Crystal  Space group  Method  Result
trigonal Lu2CuAl3  P3m1  DFT-PBEsol  ρ_calc 7.270 g/cm³; mean distance to the closest neighbouring atom 2.684 Å; cell length a 4.388 Å; lattice parameter c 6.773 Å; avg. NN distance at the Lu site (14 neighbors) 3.101 Å
cubic SrLaAgCu  F-43m  DFT-r2SCAN  ρ_calc 6.192 g/cm³; mean distance to the closest neighbouring atom 3.260 Å; cell length a 7.529 Å; avg. NN distance at the Sr site (8 neighbors) 3.260 Å